Calculated properties

| compound | symmetry | system | method | remark | ΔH_f [eV/atom] | experiment |
|---|---|---|---|---|---|---|
| PtSnU | #189 | - | PBEsol | - | -0.40 | - |
| Au6InTi | #12 | - | PBEsol | - | -0.25 | - |
| Ag7AuIn2Sb | #8 | - | LDA | doubtful: it includes the strain energy of another functional's geometry | -0.01 | - |
| Al3Au2GaV2 | #69 | - | PBEsol | - | -0.30 | - |
| Sc5AsS4 | Immm | - | r2SCAN | - | -2.05 | - |
| Ge5MgSe4Te2 | Pmm2 | - | PBEsol | - | -0.14 | - |
| In4GeSb2Se | I-42m | - | TPSS | doubtful: it includes the strain energy of another functional's geometry | -0.12 | - |
| InLaS2 | #166 | - | r2SCAN | - | -0.90 | - |
| UFeGa5 | P4/mmm | - | r2SCAN | doubtful: it includes the strain energy of another functional's geometry | -0.21 | - |
| IrSn | #166 | - | MS-B86bl | doubtful: it includes the strain energy of another functional's geometry | 0.11 | - |
| Hg2SSe | #160 | 38% unlike-species pairs, R3m ordering | PBEsol | - | -0.18 | - |
| Al5N2As2Sb | Cm | - | HSE06 | doubtful: it includes the strain energy of another functional's geometry | -0.55 | - |
| CaIrPtSc | #38 | - | TM | - | -0.51 | - |
| CdHfMgZn | #139 | - | PBEsol | - | -0.11 | - |
| B6ScV2 | #194 | - | AM05 | - | -0.84 | - |
| Ca2F2O3Ti | #129 | - | PBEsol | - | -3.45 | - |
| Fe3Al2B2 | Cmmm | - | MACE-MPA-0 (machine-learned potential) | - | -0.38 | - |
| Ge6VZr2 | #21 | - | PBEsol | - | -0.48 | - |
| O3Sc2 | #61 | - | r2SCAN | - | -3.82 | O3Sc2 (cubic, Ia-3): formation enthalpy -3.957 eV/atom |
| Al5Bi2PSb2 | #119 | - | PBEsol | - | -0.06 | - |
| Ca3MgMo4O16 | #5 | - | r2SCAN | - | -2.66 | - |
| Li2MgCuF6 | P4/mmm | - | rev-vdW-DF2 | - | -2.59 | - |
| AlAsGaSb | #26 | - | WC | - | -0.23 | - |
| V3Cr5 | Im-3m | - | LDA | doubtful: it includes the strain energy of another functional's geometry | -0.08 | - |
| Mg2NiSe4 | #74 | - | SCAN | doubtful: it includes the strain energy of another functional's geometry | -0.74 | - |
| Se5Sr2Tl2 | #46 | - | PBEsol | - | -0.91 | - |
| Cd2N | #60 | - | PBEsol | - | 0.54 | - |
| Ag3Cl5 | #12 | - | r2SCAN | - | -0.57 | - |
| AlMgTe4Tl | #82 | - | LDA | - | -0.40 | - |
| CoCu4Ni5 | #123 | - | PET-OMat-S (machine-learned potential) | - | 0.03 | - |
| Au3Cu | #44 | - | HSE06 | doubtful: it includes the strain energy of another functional's geometry | 0.00 | Au3Cu (phase not stated): formation enthalpy -16.1 kJ/mol (298 K) |
| FeW3 | #225 | - | r2SCAN | - | 0.20 | - |